Calculated properties

PbGe₃STe₂Se (Cm) by HISS (remark: doubtful: it includes the strain energy of another functional's geometry) -> energy of mixing ΔE_mix (reference states: PbGe₃SSe₃ and PbGe₃STe₃, both in space group Cm) 4.728 meV per atom